Computed values

Within r²SCAN, Lu2GeSe (R-3m, rhombohedral) is found to have a second-order elastic constant C33 of 132.2 GPa, a second-order elastic constant C44 of 61.34 GPa, a νH of 0.215, a speed of sound (longitudinal, polycrystalline) of 3.964 km s⁻¹, a S-wave velocity of the polycrystalline material of 2.388 km s⁻¹ and an elastic-constant Debye temperature TD of 275.2 K.
Within HSE06, InMgCu2Ag2Sc2 (P-4m2, tetragonal) (keeping the Sc2Ag2Cu2InGa lattice) is found to have a second-order elastic constant C33 of 123.8 GPa, a second-order elastic constant C44 of 61.85 GPa, a νH of 0.337, a speed of sound (longitudinal, polycrystalline) of 4.716 km s⁻¹, a S-wave velocity of the polycrystalline material of 2.338 km s⁻¹ and an elastic-constant Debye temperature TD of 302.8 K.
Within r²SCAN, Pd6Si (P4/mmm, tetragonal) is found to have a second-order elastic constant C33 of 246.4 GPa, a second-order elastic constant C44 of 56.14 GPa, a νH of 0.356, a speed of sound (longitudinal, polycrystalline) of 4.922 km s⁻¹, a S-wave velocity of the polycrystalline material of 2.326 km s⁻¹ and an elastic-constant Debye temperature TD of 315.5 K.
PdRbCsC2 (P3m1, trigonal) was studied in PBEsol, where its second-order elastic constant C33 equals 235.9 GPa, its second-order elastic constant C44 equals 4.36 GPa and its νH equals 0.324.
AgK5O2Se (P4/mmm, tetragonal) (keeping the K5AgO2Po lattice) was studied in PBEsol, where its second-order elastic constant C33 equals 46.32 GPa, its second-order elastic constant C44 equals 7.88 GPa, its νH equals 0.259, its speed of sound (longitudinal, polycrystalline) equals 3.549 km s⁻¹, its S-wave velocity of the polycrystalline material equals 2.025 km s⁻¹ and its elastic-constant Debye temperature TD equals 215.9 K.
Ca3SO6 (R-3, rhombohedral) was studied in r²SCAN, where its second-order elastic constant C33 equals 250.1 GPa, its second-order elastic constant C44 equals 50.14 GPa, its νH equals 0.328, its speed of sound (longitudinal, polycrystalline) equals 7.663 km s⁻¹, its S-wave velocity of the polycrystalline material equals 3.876 km s⁻¹ and its elastic-constant Debye temperature TD equals 576.9 K.
Within r²SCAN, Co2NiSn (P4/mmm) (remark: doubtful: it relaxed to a cell whose proportions differ from the given one's by over 8%) is found to have a second-order elastic constant C33 of 218.4 GPa, a second-order elastic constant C44 of 78.79 GPa and a maximum spin magnetic moment on a single atom of 1.696 Bohr magnetons.
W4Ag (I4/m) was studied in HSE06, where its second-order elastic constant C33 equals 405.2 GPa, its second-order elastic constant C44 equals 98.77 GPa, its νH equals 0.362, its speed of sound (longitudinal, polycrystalline) equals 4.661 km s⁻¹, its S-wave velocity of the polycrystalline material equals 2.166 km s⁻¹ and its elastic-constant Debye temperature TD equals 287.6 K.
Within PBEsol, Ce2ZnNiN (P4/mmm) is found to have a second-order elastic constant C33 of 163.9 GPa, a second-order elastic constant C44 of 42.72 GPa, a νH of 0.310, a speed of sound (longitudinal, polycrystalline) of 4.592 km s⁻¹, a S-wave velocity of the polycrystalline material of 2.409 km s⁻¹ and an elastic-constant Debye temperature TD of 307.6 K.
Within r²SCAN, FeCaRbCsH6 (P3m1, trigonal) is found to have a second-order elastic constant C33 of 79.21 GPa, a second-order elastic constant C44 of 6.08 GPa, a νH of 0.238, a speed of sound (longitudinal, polycrystalline) of 3.270 km s⁻¹, a S-wave velocity of the polycrystalline material of 1.918 km s⁻¹ and an elastic-constant Debye temperature TD of 239.2 K.
BiBa2I (P4/mmm, tetragonal) was studied in r²SCAN, where its second-order elastic constant C33 equals 78.88 GPa, its second-order elastic constant C44 equals 8.60 GPa, its νH equals 0.260, its speed of sound (longitudinal, polycrystalline) equals 2.813 km s⁻¹, its S-wave velocity of the polycrystalline material equals 1.601 km s⁻¹ and its elastic-constant Debye temperature TD equals 148.1 K.
PtCoBa2N (P4/mmm, tetragonal) was studied in HSE06 (remark: not the ground state; doubtful), where its second-order elastic constant C33 equals 248.9 GPa, its second-order elastic constant C44 equals 13.70 GPa, its νH equals 0.320, its speed of sound (longitudinal, polycrystalline) equals 3.710 km s⁻¹, its S-wave velocity of the polycrystalline material equals 1.908 km s⁻¹ and its elastic-constant Debye temperature TD equals 225.2 K.
TiSn2O6 (P-31m) (on the lattice of ZrSn2O6) was studied in r²SCAN, where its second-order elastic constant C33 equals 209.9 GPa, its second-order elastic constant C44 equals 114.0 GPa, its νH equals 0.233, its speed of sound (longitudinal, polycrystalline) equals 6.919 km s⁻¹, its S-wave velocity of the polycrystalline material equals 4.081 km s⁻¹ and its elastic-constant Debye temperature TD equals 583.7 K.
Re4YBaP4 (P4/mmm, tetragonal) (under an applied pressure of 3 GPa) was studied in HSE06, where its second-order elastic constant C33 equals 159.1 GPa, its second-order elastic constant C44 equals 48.99 GPa, its νH equals 0.358, its speed of sound (longitudinal, polycrystalline) equals 4.332 km s⁻¹, its S-wave velocity of the polycrystalline material equals 2.038 km s⁻¹ and its elastic-constant Debye temperature TD equals 261.0 K.
Within r²SCAN, Sn7Nb10 (P-31m, trigonal) is found to have a second-order elastic constant C33 of 224.1 GPa, a second-order elastic constant C44 of 48.57 GPa, a νH of 0.338, a speed of sound (longitudinal, polycrystalline) of 5.116 km s⁻¹, a S-wave velocity of the polycrystalline material of 2.533 km s⁻¹ and an elastic-constant Debye temperature TD of 313.8 K.
Hg2SiSe4 (I-42m) (on the lattice of Hg2SiS4) was studied in SG4, where its second-order elastic constant C33 equals 56.27 GPa, its second-order elastic constant C44 equals 18.29 GPa, its νH equals 0.393, its speed of sound (longitudinal, polycrystalline) equals 3.027 km s⁻¹, its S-wave velocity of the polycrystalline material equals 1.269 km s⁻¹ and its elastic-constant Debye temperature TD equals 148.0 K.
Within PBEsol, MgIn2S3 (P-3m1) (on the lattice of MgY2S3) is found to have a second-order elastic constant C33 of 122.3 GPa, a second-order elastic constant C44 of 40.21 GPa, a νH of 0.333, a speed of sound (longitudinal, polycrystalline) of 5.032 km s⁻¹, a S-wave velocity of the polycrystalline material of 2.521 km s⁻¹ and an elastic-constant Debye temperature TD of 312.6 K.
Ga3PAs2 (I-4m2) was studied in r²SCAN, where its second-order elastic constant C33 equals 123.0 GPa, its second-order elastic constant C44 equals 64.75 GPa, its νH equals 0.224, its Vickers hardness predicted by an empirical model equals 7.720 GPa, its speed of sound (longitudinal, polycrystalline) equals 5.399 km s⁻¹ and its S-wave velocity of the polycrystalline material equals 3.219 km s⁻¹.
Measurements on Nb0.6Ta0.4 (alloy, Im-3m) find a Debye temperature of 260 K. Within HSE06, Nb3Ta2 (I4/mmm, tetragonal) is found to have a second-order elastic constant C33 of 276.4 GPa, a second-order elastic constant C44 of 33.51 GPa, a νH of 0.389, a speed of sound (longitudinal, polycrystalline) of 4.598 km s⁻¹, a S-wave velocity of the polycrystalline material of 1.962 km s⁻¹ and an elastic-constant Debye temperature TD of 252.3 K.
Within r²SCAN, CaRbSbBr6 (P312, trigonal) is found to have a second-order elastic constant C33 of 9.70 GPa, a second-order elastic constant C44 of 5.81 GPa, a νH of 0.328, a speed of sound (longitudinal, polycrystalline) of 2.279 km s⁻¹, a S-wave velocity of the polycrystalline material of 1.154 km s⁻¹ and an elastic-constant Debye temperature TD of 113.2 K.
HgNi2AgSc4 (R-3m, rhombohedral) was studied in PBEsol, where its second-order elastic constant C33 equals 150.4 GPa, its second-order elastic constant C44 equals 31.04 GPa, its νH equals 0.360, its speed of sound (longitudinal, polycrystalline) equals 4.555 km s⁻¹, its S-wave velocity of the polycrystalline material equals 2.131 km s⁻¹ and its elastic-constant Debye temperature TD equals 273.8 K.
TePCl (P3m1, trigonal) (keeping the TeAsCl lattice) was studied in r²SCAN+D3(BJ), where its second-order elastic constant C33 equals 19.38 GPa, its second-order elastic constant C44 equals 10.20 GPa and its νH equals 0.177.
LaPd6As (P4/mmm) was studied in PBEsol, where its second-order elastic constant C33 equals 183.0 GPa, its second-order elastic constant C44 equals 52.89 GPa, its νH equals 0.397, its speed of sound (longitudinal, polycrystalline) equals 4.217 km s⁻¹, its S-wave velocity of the polycrystalline material equals 1.742 km s⁻¹ and its elastic-constant Debye temperature TD equals 231.1 K.
BaRh3Cu2 (P6/mmm) was studied in HSEsol, where its second-order elastic constant C33 equals 213.0 GPa, its second-order elastic constant C44 equals 63.00 GPa, its νH equals 0.336, its speed of sound (longitudinal, polycrystalline) equals 4.640 km s⁻¹, its S-wave velocity of the polycrystalline material equals 2.309 km s⁻¹ and its elastic-constant Debye temperature TD equals 301.6 K.
Within PBEsol, V5Ta4 (I4/mmm, tetragonal) (keeping the Ta4Nb5 lattice) is found to have a second-order elastic constant C33 of 152.3 GPa, a second-order elastic constant C44 of 22.57 GPa, a νH of 0.379, a speed of sound (longitudinal, polycrystalline) of 3.721 km s⁻¹, a S-wave velocity of the polycrystalline material of 1.645 km s⁻¹ and an elastic-constant Debye temperature TD of 212.6 K.
Within PBEsol, Ti2Fe2Rh2AlGa (P-4m2) is found to have a second-order elastic constant C33 of 371.7 GPa, a second-order elastic constant C44 of 119.5 GPa, a νH of 0.270, a speed of sound (longitudinal, polycrystalline) of 6.731 km s⁻¹, a S-wave velocity of the polycrystalline material of 3.777 km s⁻¹ and an elastic-constant Debye temperature TD of 534.9 K.
WGaInO6 (P-31c, trigonal) was studied in r²SCAN, where its second-order elastic constant C33 equals 216.4 GPa, its second-order elastic constant C44 equals 72.35 GPa, its νH equals 0.313, its speed of sound (longitudinal, polycrystalline) equals 6.153 km s⁻¹, its S-wave velocity of the polycrystalline material equals 3.211 km s⁻¹ and its elastic-constant Debye temperature TD equals 474.6 K.
Within PBEsol, AgCo2Ti2 (P4/mbm, tetragonal) (keeping the Hf2Co2Ag lattice) is found to have a second-order elastic constant C33 of 88.35 GPa, a second-order elastic constant C44 of 40.57 GPa, a νH of 0.308, a speed of sound (longitudinal, polycrystalline) of 4.189 km s⁻¹, a S-wave velocity of the polycrystalline material of 2.208 km s⁻¹ and an elastic-constant Debye temperature TD of 294.9 K.
Within r²SCAN, TlInBr6 (R-3, rhombohedral) is found to have a second-order elastic constant C33 of 48.30 GPa, a second-order elastic constant C44 of 16.26 GPa, a νH of 0.274, a speed of sound (longitudinal, polycrystalline) of 2.728 km s⁻¹, a S-wave velocity of the polycrystalline material of 1.523 km s⁻¹ and an elastic-constant Debye temperature TD of 161.1 K.
Ni4ZrS4 (I-42m, tetragonal) was studied in PBEsol, where its second-order elastic constant C33 equals 151.7 GPa, its second-order elastic constant C44 equals 22.51 GPa, its νH equals 0.399, its speed of sound (longitudinal, polycrystalline) equals 5.373 km s⁻¹, its S-wave velocity of the polycrystalline material equals 2.203 km s⁻¹ and its elastic-constant Debye temperature TD equals 293.5 K.
Within PBEsol, Ga4InNaSe8 (P-42m, tetragonal) is found to have a second-order elastic constant C33 of 30.15 GPa, a second-order elastic constant C44 of 1.76 GPa, a νH of 0.369 and a harmonic average of the effective mass of holes over crystal directions of 1.000 m_e.
Mg2SSe (I-42d, tetragonal) was studied in PBEsol, where its second-order elastic constant C33 equals 64.70 GPa, its second-order elastic constant C44 equals 25.10 GPa, its νH equals 0.359, its speed of sound (longitudinal, polycrystalline) equals 5.244 km s⁻¹, its S-wave velocity of the polycrystalline material equals 2.462 km s⁻¹ and its elastic-constant Debye temperature TD equals 284.9 K.